Simulation summary

## Ta2V (I4/mmm), on the lattice of Ta2Nb
DFT (r2SCAN) results
electronic density of states near the Fermi level (within about 0.2 eV): 1.647 states/eV per atom
⟨vF⟩: 3.717 10⁵ m/s

## Ge3Si (R-3m, No. 166)
PET-OMat-S (machine-learned potential) results
directionally averaged lattice thermal conductivity κL at 300 K: 36.76 W m-1 K-1
κph(300 K) perpendicular to the c axis: 41.78 W m-1 K-1
c-axis lattice thermal conductivity at 300 K: 26.71 W m-1 K-1
κl,avg (300 K, no isotope scattering): 40.94 W m-1 K-1